Computed values

WTaNb2C2 [P3m1] by DFT-PBEsol -> wavenumber of the lowest-lying optical phonon at the Brillouin zone centre (negative if imaginary) 76.71 cm⁻¹, phonon-induced electrical resistivity parallel to the basal plane at room temperature 20.49 μΩ·cm, phonon contribution to the c-axis resistivity at room temperature 18.93 μΩ·cm, λ 0.369, electronic mean free path at room temperature 8.221 nm